At the r2SCAN+rVV10 level, the band of the Si-O stretch of OH bonded to Si (mixed with the bend of OH bonded to Si; motion of the slab's own bonds; the lower in wavenumber of 2 such; 3 modes per cell) at the reacting site before the step Al-O-H* + HfCl4 → Al-O-HfCl3* + HCl (earlier: AlMe3 monomer binds at O-H and loses Me as CH4, then H2O replaces the grafted group's Me with OH, releasing CH4 (twice)) on (101) surface of α-cristobalite SiO$_2$ with 4.9 Q³ silanols/nm² (1.6 nm² per periodic cell) (remark: not checked against measurements) shows a per-cell infrared absorption intensity for light polarized normal to the surface of 370 km/mol.